Calculated properties

When an interstitial W atom in hexagonal GaN (charge +1, spin 1/2, about Cs symmetry, nucleus: Ga with 4 N at 1.93 to 1.96 Å, 4.01 Å from the atom with the most spin, mean of 2 alike) is calculated with DD-PBE0 on HSE06 geometries (remark: the isotropic part lacks core polarization), the isotropic hf interaction constant a of ⁶⁹Ga is -8.22 MHz and the axial hyperfine coupling constant b of ⁶⁹Ga (with A∥ = a + 2b) is 0.85 MHz.